DFT results

| formula | space group | system | method | remark | result | measured |
|---|---|---|---|---|---|---|
| MgSnBr$_6$ | R-3, No. 148 | +1.5% biaxial strain in the (0001) plane | PBEsol | doubtful | static dielectric constant 12.4 | - |
| YTlS2 | R-3m | - | r2SCAN | - | density 5.656 g/cm³; mean distance to the nearest neighbour 2.878 Å; lattice constant a 4.019 Å; lattice constant c 22.50 Å; mean distance from the S site to its 3 nearest neighbours 2.756 Å | a = 4.04, c = 22.47 Å (alpha-NaFeO2 type) |
| ScAu$_4$Al | F-43m, No. 216 | - | PBEsol | - | bulk modulus 138 GPa | - |
| BaCuAgO$_2$ | C2/c, No. 15 | - | HSE06 | - | volume 17.7 Å³/atom | - |
| Zr$_2$Se | P6$_3$/mmc, No. 194 | - | HSE06 | - | density of states within about 0.2 eV of the Fermi level 0.412 states/eV per atom | - |
| Cd$_3$ZnSeTe$_3$ | Pmm2, No. 25 | - | OFR2 | - | electron effective mass 0.08 m_e | - |
| Pt2IrAg | Pmmm | - | PBEsol | - | resistivity at 300 K 20.0 μΩ cm | - |
| MgCdS$_2$ | P-4m2, No. 115 | - | LDA | - | volume 23.4 Å³/atom | - |
| Gd$_2$B | R-3m, No. 166 | - | PBEsol+SOC | - | density of states within about 0.2 eV of the Fermi level 1.479 states/eV per atom; largest spin moment on one atom 6.912 μB; largest orbital moment on one atom, in size 0.030 μB | - |
| FrLuTe$_2$ | P6$_3$/mmc, No. 194 | - | PBEsol | - | hole mass (harmonic mean over directions) 0.357 m_e; shear modulus (Hill average) 17.82 GPa; Young's modulus (Hill average) 44.76 GPa; elastic constant C11 49.25 GPa; elastic constant C12 18.54 GPa | - |
| Rb$_2$Li$_2$MgZnSe$_4$ | C222, No. 21 | - | PBEsol | - | transverse speed of sound in a polycrystal 1.979 km/s; elastic Debye temperature 225.0 K | - |
| Hf$_2$N | P-3m1, No. 164 | - | r2SCAN+SOC | - | volume 15.5 Å³/atom | - |
| Zr2Cd | I4/mmm | - | PBEsol | - | resistivity times mean free path, ρλ (in the basal plane) 12.13 10⁻¹⁶ Ω m²; resistivity times mean free path, ρλ (along c) 15.27 10⁻¹⁶ Ω m² | - |
| LaPdAs | Cmcm, No. 63 | - | TPSS | doubtful: it includes the strain energy of another functional's geometry | formation energy -1.24 eV/atom | - |
| Na$_2$LiRhH$_6$ | P-3m1, No. 164 | -1.6% biaxial strain in the (0001) plane | HSE06 | - | computed band gap 3.89 eV | - |
| Al$_2$GaB$_2$P$_5$ | Cm, No. 8 | +4.5% uniaxial strain along [010] | PBEsol | - | energy relative to the unstrained cell 16.47 meV/atom; uniaxial stress, positive in tension 6.903 GPa | - |